Ca₂HgGe in Fm3̄m | r2SCAN | crystallographic density Dx: 5.82 g/cm3 | decomposition energy (negative if stable): 9 meV per atom | cohesive energy (E_coh): 2.80 eV atom⁻¹
YSnGe in Cmcm, spin-orbit: if heavy | the Boltzmann equation for a metal (r²SCAN, scaled by Ziman's formula, with PBEsol's spin-orbit correction) | ρph(77 K) from Ziman's formula (r2SCAN, with any SOC correction): 3.55 μΩ cm
Cd₄Zn₃Be₁₃Te₂₀ in P4̄m2 | HSE06 | calculated bandgap energy: 2.04 eV
Cu2SiTe3 in Cc, temperature: 900, bands: hse06, carriers: electrons, doping: 19 | perturbation theory (r²SCAN) | ε∞ used in AMSET: 14.6
DyCu₂Si₂ in I4/mmm | linear response in r²SCAN | electron-phonon coupling constant λ (r2SCAN): 0.23
ordered TlSe₀.₅S₀.₅ in P4/mbm, temperature: 300, bands: hse06, carriers: electrons, doping: 19 | strained cells' stresses (r²SCAN+rVV10) | longitudinal modulus used as AMSET input: 52 GPa
MoB2O6 in C2 | HSE06 | electronic dielectric constant: 2.61 | frequency of the softest optical mode at the Brillouin-zone center: 63 cm^-1 | max. Gamma-point phonon frequency (incl. LO/TO splitting): 1523 cm^-1
LaLu₂ScTe₆ in Cmc2₁ | r2SCAN (remark: with a line 95% as strong at 120 cm⁻¹) | frequency of the most intense infrared-active mode: 165 cm^-1
Y₄P₂S(011̄5) surface in R3̄m | r2SCAN | E_vac − EF: 2.88 eV
BaPdF₅ in C2/c | HSE06 | calculated bandgap energy: 2.94 eV
AlTiTaO6 in P42nm, temperature: 300 | Boltzmann equation in r²SCAN | average phonon broadening relative to mode frequency at 300 K from the BTE with the r2SCAN functional: 9.14 %
WMoN in P4/nmm | r2SCAN | crystallographic density Dx: 13.56 g/cm3 | cohesive energy (E_coh): 6.41 eV atom⁻¹ | DOS at EF: 0.43 per eV per atom